Computed values

KMnF2Cl2 [C2/m], neutral V_{F} defect, 24-atom cell by r²SCAN+rVV10 (remark: not the ground state) -> net magnetic moment of the simulation cell (spin only) 17 μ_B, maximum local spin moment 4.107 μ_B
Na2YInI6 [R3], Mn_{Na} defect (site 2 of 2), 1 in 6 by DFT-r2SCAN -> net magnetic moment of the simulation cell (spin only) 4 μ_B, maximum local spin moment 4.168 μ_B
tetragonal diiron boride, Al_{B} defect, 1 in 8 by DFT-r2SCAN (remark: doubtful) -> net magnetic moment of the simulation cell (spin only) 37.89 μ_B
fergusonite yttrium niobate [C2/c], Li_{Nb} defect, 1 in 8 by optPBE-vdW -> net magnetic moment of the simulation cell (spin only) 4 μ_B, maximum local spin moment 0.641 μ_B
AgNi2GaF8 [Cmmm], neutral F vacancy (2-fold site), 24-atom cell by DFT (LDA) -> net magnetic moment of the simulation cell (spin only) 7 μ_B, maximum local spin moment 1.639 μ_B
InFeB2O6 [R-3], Zn_{In} defect, 1 in 4 by DFT-r2SCAN (remark: not the ground state) -> net magnetic moment of the simulation cell (spin only) 19 μ_B, maximum local spin moment 4.106 μ_B
high-pressure clinoenstatite (magnesium metasilicate) [C2/c], Ga_{Mg} defect (site 1 of 2), 1 in 12 by r²SCAN+D3(BJ)-ATM -> net magnetic moment of the simulation cell (spin only) 1 μ_B, maximum local spin moment 0.270 μ_B
ZnIn2VO6 [P1], neutral v_{In} defect (site 1 of 2), 30-atom cell by r²SCAN+D3(BJ)-ATM -> net magnetic moment of the simulation cell (spin only) 0.000 μ_B, maximum local spin moment 0.000 μ_B
O1-nickel dioxide [P-3m1], Zn_{Ni} defect, 11.1% Zn by r²SCAN+rVV10 -> net magnetic moment of the simulation cell (spin only) 2 μ_B, maximum local spin moment 0.286 μ_B
CsSc3Cu2Te6 [C2/m], neutral V_{Te} defect (next to 4 Sc), 36-atom cell by DFT-PBEsol (remark: doubtful: the moment doesn't fit the electron count, so bands are partly filled on this k-mesh) -> net magnetic moment of the simulation cell (spin only) 1.168 μ_B, maximum local spin moment 0.119 μ_B
FrCoF3 [P6_3/mmc], Fe_{Co} defect, 1 in 6 by r²SCAN+rVV10 -> net magnetic moment of the simulation cell (spin only) 19 μ_B
AgSeF5 [Cc], neutral Se_{Ag} defect, 28-atom cell by DFT-PBEsol -> net magnetic moment of the simulation cell (spin only) 3 μ_B, maximum local spin moment 1.895 μ_B
orthorhombic magnesium silicon nitride, Sb_{Mg} defect, 25% Sb by optB86b-vdW -> net magnetic moment of the simulation cell (spin only) 0.978 μ_B, maximum local spin moment 0.220 μ_B
AcGaF6 [R-3m], neutral F interstitial, 24-atom cell by DFT (LDA) -> net magnetic moment of the simulation cell (spin only) 1 μ_B, maximum local spin moment 0.409 μ_B
Cd6Zn2SSe7 [P3m1], neutral Cd vacancy (site 4 of 6), 48-atom cell by DFT-PBEsol (remark: doubtful) -> net magnetic moment of the simulation cell (spin only) 0.276 μ_B, maximum local spin moment 0.050 μ_B
Cs2NaVO4 [P21/m], neutral Cu interstitial, 32-atom cell by DFT-r2SCAN -> net magnetic moment of the simulation cell (spin only) 1 μ_B, maximum local spin moment 0.360 μ_B
Y3NbO7 [C222_1], neutral V_{Nb} defect, 44-atom cell by WC -> net magnetic moment of the simulation cell (spin only) 5 μ_B, maximum local spin moment 0.861 μ_B
scheelite-type zirconium silicate, As_{Si} defect, 1 in 4 by DFT-r2SCAN -> net magnetic moment of the simulation cell (spin only) 1 μ_B, maximum local spin moment 0.187 μ_B
Na2ScCrSe4 [P2/m], Co_{Cr} defect, 1 in 4 by GAM -> net magnetic moment of the simulation cell (spin only) 11.01 μ_B, maximum local spin moment 3.343 μ_B
Sc2Se3 [C2/c], neutral Se vacancy (site 2 of 2), 30-atom cell by DFT-r2SCAN (remark: doubtful: the moment doesn't fit the electron count, so bands are partly filled on this k-mesh) -> net magnetic moment of the simulation cell (spin only) 1.081 μ_B, maximum local spin moment 0.128 μ_B
Ta3Nb2V2N7 [P3m1], Sn_{Nb} defect (site 1 of 2), 12.5% Sn by DFT-PBEsol (remark: doubtful) -> net magnetic moment of the simulation cell (spin only) 0.219 μ_B, maximum local spin moment 0.018 μ_B
magnesium orthovanadate [Cmce], Hf_{V} defect, 1 in 4 by DFT-r2SCAN -> net magnetic moment of the simulation cell (spin only) 1 μ_B, maximum local spin moment 0.331 μ_B
Ag3TiF7 [R3m], Bi substituting for Ti, 1 in 4 by optB88-vdW -> net magnetic moment of the simulation cell (spin only) 0.988 μ_B, maximum local spin moment 0.109 μ_B
titanium disulfide [I4_1/amd], Gd_{Ti} defect, 1 in 8 by DFT-PBEsol (remark: doubtful) -> net magnetic moment of the simulation cell (spin only) 6.736 μ_B, maximum local spin moment 6.829 μ_B
SrCa2CuF8 [P-1], neutral Cu_{i} defect, 36-atom cell by r²SCAN+D3(BJ)-ATM -> net magnetic moment of the simulation cell (spin only) 2 μ_B, maximum local spin moment 0.528 μ_B
zircon gadolinium vanadate, Ag_{V} defect, 1 in 6 by DFT-PBEsol (remark: doubtful) -> net magnetic moment of the simulation cell (spin only) 40 μ_B
skippenite (Bi2Se2Te), Ru_{Bi} defect, 1 in 14 by r²SCAN+rVV10 -> net magnetic moment of the simulation cell (spin only) 1 μ_B
K2CdSn [Cmcm], neutral V_{Sn} defect, 32-atom cell by DFT-PBEsol (remark: doubtful: the moment doesn't fit the electron count, so bands are partly filled on this k-mesh) -> net magnetic moment of the simulation cell (spin only) 0.745 μ_B, maximum local spin moment 0.025 μ_B
LaSAt [R-3m], Cl_{S} defect, 1 in 8 by optB88-vdW -> net magnetic moment of the simulation cell (spin only) 0.999 μ_B, maximum local spin moment 0.084 μ_B
K3Ta2NbO9 [Cmmm], neutral V_{O} defect (site 2 of 4), 30-atom cell by DFT-PBEsol (remark: doubtful: the moment doesn't fit the electron count, so bands are partly filled on this k-mesh) -> net magnetic moment of the simulation cell (spin only) 1.266 μ_B, maximum local spin moment 0.135 μ_B
SnZnSSe, Ga_{Zn} defect in a sheet, 1 in 9 by DFT-PBEsol (remark: doubtful: the cell isn't fully relaxed) -> net magnetic moment of the simulation cell (spin only) 0.991 μ_B, maximum local spin moment 0.057 μ_B
NiAs-type scandium monotelluride, Ti_{Sc} defect, 1 in 18 by HSEsol -> net magnetic moment of the simulation cell (spin only) 2.21 μ_B, maximum local spin moment 1.591 μ_B